First-principles data

| Crystal | Symmetry | Method | Result |
|---|---|---|---|
| Rb2PbSnBr6 | P21/c | r2SCAN+rVV10 | m_e* along a 0.28 m0; b-axis electron effective mass 0.35 m0; out-of-plane (⊥ ab) electron effective mass m* 1.8 m0 |
| rhombohedral KBi(SO4)2 | No. 155 | r2SCAN with spin–orbit coupling | spin splitting of the valence band 5 meV; conduction-band spin splitting 14 meV; k-linear conduction-band spin-splitting coefficient 0.09 eV Å |
| Sr2InAlSe5 | Cmc21 | r2SCAN+rVV10 | average volume per atom 26 A^3/atom |
| tetragonal YbAsO4 | No. 141 | r²SCAN | largest on-site spin moment (sphere-integrated) 0.97 μB |
| orthorhombic Ba2Ni2CuN2 | No. 64 | r²SCAN | electronic density of states at the Fermi level N(E_F) 0.30 per eV per atom |
| trigonal MnRhAsO6 | No. 163 | r2SCAN+U | logarithmic volume derivative of the magnetic moment 1.98; B 85.9 GPa |
| VMnCo2 | Fm-3m | r²SCAN | magnetisation μ_0M 1.45 T; spin polarization at E_F 74 % |
| orthorhombic Mg3MnRh4 | No. 47 | r²SCAN | magnetization M 0.0 Bohr magnetons per atom |